Task: estimate the HSE06+D3 result for COTe [R3m, rhombohedral] (uniaxial [11-20] strain of +2%).
Answer: calculated band gap 4.00 eV

Task: estimate the DFT-r2SCAN result for Sn2LaKO6 [I-42m, tetragonal] ((001) biaxial strain, ε = +2%).
Answer: mean electron effective mass 0.33 m_e

Task: estimate the DFT-r2SCAN result for ZnTe [P63mc, hexagonal] (+2% biaxial strain parallel to (0001), zero out-of-plane strain).
Answer: mean in-plane stress, positive in tension 2.216 GPa

Task: estimate the r2SCAN+rVV10 result for PbAgLa2 [Fm-3m, cubic].
Answer: volume 29.8 Å³/atom